Computed values

Crystal & Case & Theory & Remark & Result \\
\hline
bare anatase TiO2(101) & ordered monolayer of the carboxylic acid C12H22O2 (R-COOH → RCOO* + H*, R = undec-10-enyl, H* on a surface anion), 3.45 molecules per nm², 2 per cell & r2SCAN+rVV10 on rev-vdW-DF2 geometries & not checked against measurements & SAM formation energy per molecule vs the unfunctionalized surface and gas-phase precursor (negative if exothermic) -2.23 eV \\
uncoated θ-TaN(0001) whose outermost layer is Ta & ordered monolayer of the carboxylic acid C9H18O2 (R-COOH → RCOO* + ½ H2, R = octyl), areal density 3.84 nm⁻², 2-molecule supercell & rev-vdW-DF2 & not checked against measurements; the uncoated surface has a lower, rebuilt form; a carboxylate has bent over, and binds through its carbon too & SAM formation energy per molecule vs the unfunctionalized surface and gas-phase precursor (negative if exothermic) -3.83 eV; monolayer formation energy per unit area from the uncoated surface and the gas (negative if favourable) -14.7 eV/nm² \\
clean Rh(111) single-crystal surface & ordered monolayer of the carboxylic acid C7H5F9O2 (R-COOH → RCOO* + ½ H2, R = 1H,1H,2H,2H-perfluorohexyl), areal density 2.68 nm⁻², 1-molecule supercell & r2SCAN+rVV10 on rev-vdW-DF2 geometries & not checked against measurements & SAM formation energy per molecule vs the unfunctionalized surface and gas-phase precursor (negative if exothermic) -1.52 eV; bare-surface work function Φ$_{0}$ 5.24 eV \\
(-111) face of bare monoclinic ZrO$_{2}$ & ordered monolayer of the carboxylic acid C12H25NO2 (R-COOH → RCOO* + H*, R = 11-aminoundecyl, H* on a surface anion), areal density 2.25 nm⁻², 1-molecule supercell & optB88-vdW on rev-vdW-DF2 geometries & not checked against measurements & SAM formation energy per molecule vs the unfunctionalized surface and gas-phase precursor (negative if exothermic) -3.72 eV \\
adsorbate-free rutile-type GeO$_{2}$(110) & ordered monolayer of the alcohol C4H10O (R-OH → RO* + H*, R = butyl, H* on a surface anion), areal density 3.74 nm⁻², 2-molecule supercell & r2SCAN+rVV10 on rev-vdW-DF2 geometries & not checked against measurements; sensitive to the slab's thickness; protons moved, so the layer isn't quite the equation's product & SAM formation energy per molecule vs the unfunctionalized surface and gas-phase precursor (negative if exothermic) -1.93 eV \\
clean Ta(110) single-crystal surface & ordered monolayer of the carboxylic acid C19H38O2 (R-COOH → RCOO* + ½ H2, R = octadecyl), areal density 3.72 nm⁻², 2-molecule supercell & r2SCAN+rVV10 on rev-vdW-DF2 geometries & not checked against measurements; a carboxylate has bent over, and binds through its carbon too & SAM formation energy per molecule vs the unfunctionalized surface and gas-phase precursor (negative if exothermic) -5.40 eV \\
fully OH-capped 4H-SiC(0001) surface, one OH per topmost Si & ordered monolayer of the aminosilane C6H17NSi (O-H* + R-SiMe2(NMe2) → O-SiMe2R* + HNMe2, R = ethyl), areal density 2.04 nm⁻², 1-molecule supercell & rev-vdW-DF2 & not checked against measurements; on the hexagonally stacked one of this polytype's two terraces & SAM formation energy per molecule vs the unfunctionalized surface and gas-phase precursor (negative if exothermic) -0.50 eV; monolayer formation energy per unit area from the uncoated surface and the gas (negative if favourable) -1.0 eV/nm² \\
clean Pt(111) single-crystal surface & ordered monolayer of the thiol C11H24OS (R-SH → RS* + ½ H2, R = 11-hydroxyundecyl), areal density 4.28 nm⁻², 2-molecule supercell & optB88-vdW on rev-vdW-DF2 geometries & not checked against measurements & SAM formation energy per molecule vs the unfunctionalized surface and gas-phase precursor (negative if exothermic) -2.81 eV \\
clean ZrN(100) & ordered monolayer of the amine C18H39N (R-NH2 → RNH2*, R = octadecyl), areal density 3.82 nm⁻², 2-molecule supercell & optB88-vdW on rev-vdW-DF2 geometries & not checked against measurements & SAM formation energy per molecule vs the unfunctionalized surface and gas-phase precursor (negative if exothermic) -3.12 eV \\
clean Ti(0001) single-crystal surface & ordered monolayer of the amine C8H19N (R-NH2 → RNH2*, R = octyl), areal density 5.39 nm⁻², 2-molecule supercell & BEEF-vdW on rev-vdW-DF2 geometries & not checked against measurements; r2SCAN+rVV10's magnetism here may be an artefact; without spin, though the layer may be magnetic & SAM formation energy per molecule vs the unfunctionalized surface and gas-phase precursor (negative if exothermic) -1.11 eV \\
hexagonal La$_{2}$O$_{3}$, clean (0001) surface & ordered monolayer of the sulfonic acid C10H5F17O3S (R-SO3H → RSO3* + H*, R = 1H,1H,2H,2H-perfluorodecyl, H* on a surface anion), areal density 2.99 nm⁻², 2-molecule supercell & BEEF-vdW on rev-vdW-DF2 geometries & not checked against measurements; includes a rearrangement of the surface & SAM formation energy per molecule vs the unfunctionalized surface and gas-phase precursor (negative if exothermic) -3.11 eV \\
clean Al(111) single-crystal surface & ordered monolayer of the phosphonic acid C18H39O3P (R-PO(OH)2 → RPO3* + H2, R = octadecyl), areal density 4.15 nm⁻², 2-molecule supercell & BEEF-vdW on rev-vdW-DF2 geometries & not checked against measurements; a thicker slab binds a little more weakly & SAM formation energy per molecule vs the unfunctionalized surface and gas-phase precursor (negative if exothermic) -4.19 eV \\
bare Cu(100) & ordered monolayer of the alcohol C4H10O (R-OH → RO* + ½ H2, R = butyl), 3.94 molecules per nm², 1 per cell & optB88-vdW on rev-vdW-DF2 geometries & not checked against measurements & SAM formation energy per molecule vs the unfunctionalized surface and gas-phase precursor (negative if exothermic) -0.85 eV \\
adsorbate-free rutile-type SnO$_{2}$(110) & ordered monolayer of the thiol C12H10S (R-SH → RS* + H*, R = biphenyl-4-yl, H* on a surface anion), areal density 3.11 nm⁻², 2-molecule supercell & r2SCAN+rVV10 on rev-vdW-DF2 geometries & not checked against measurements; sensitive to the slab's thickness & SAM formation energy per molecule vs the unfunctionalized surface and gas-phase precursor (negative if exothermic) -2.59 eV \\
(111)-oriented silicon passivated with one hydrogen atom on each topmost atom & ordered monolayer of the alkene C13H24 (Si-H* + R-CH=CH2 → Si-CH2CH2R*, R = undec-10-enyl), areal density 5.21 nm⁻², 2-molecule supercell & r2SCAN+rVV10 on rev-vdW-DF2 geometries & not checked against measurements & SAM formation energy per molecule vs the unfunctionalized surface and gas-phase precursor (negative if exothermic) -1.72 eV \\
clean TiC(100) & ordered monolayer of the carboxylic acid C5H10O2 (R-COOH → RCOO* + ½ H2, R = butyl), areal density 4.29 nm⁻², 2-molecule supercell & BEEF-vdW on rev-vdW-DF2 geometries & not checked against measurements & SAM formation energy per molecule vs the unfunctionalized surface and gas-phase precursor (negative if exothermic) -0.98 eV; bare-surface work function Φ$_{0}$ 4.65 eV \\